{"formula": "wurtzite aluminum nitride", "case": "H_N defect, -1 charge state, spin 1/2, H relaxed to an interstitial-like position next to its vacated site", "xc": "DFT-r2SCAN", "shortest H–Al distance among the neighbors of H and of its initial site [Å]": 1.69, "H–Al bond-stretching force constant (closest Al atom among the neighbours of H and of its original site) [eV/Å²]": 4.9, "hydrogen–aluminum separation (2nd closest Al atom neighbouring H or its initial position) [Å]": 1.92, "spring constant for stretching between hydrogen and the 2nd closest aluminum atom adjacent to it or to its initial position [eV/Å²]": 0.3, "d(H–Al) for the 3rd closest Al neighboring H or its starting site [Å]": 1.94, "k_stretch(H–Al) for the 3rd closest Al to H among those adjacent to it or to its initial site [eV/Å²]": 0.1}
{"formula": "B3 aluminum antimonide", "case": "Hᵢ defect, q = -1", "xc": "DFT-HSE06", "d_H–Al (2 nearest Al) [Å]": 1.85, "d(H–Sb) to the closest Sb atom [Å]": 2.95, "H–Al distance (3rd to 4th nearest Al atoms) [Å]": 2.99, "H–Sb distance (2nd to 5th nearest Sb atoms) [Å]": 3.14, "d(H–Sb) for the 6th nearest Sb atom [Å]": 3.45}